{"formula": "Zn2Ga2S2Se3", "sg": "P-3m1", "xc": "r2SCANh", "theoretical direct band gap [eV]": 1.333}
{"formula": "ZnSiSb2", "sg": "#33", "xc": "PBE0", "theoretical direct band gap [eV]": 1.673}
{"formula": "SrCaS2O8", "sg": "#148", "xc": "DFT-HSE06", "theoretical direct band gap [eV]": 8.134, "mh* (harmonic average over directions) [m₀]": 2.815}
{"formula": "CuInHf2O6", "sg": "#146", "xc": "DFT-HSE06", "theoretical direct band gap [eV]": 3.029}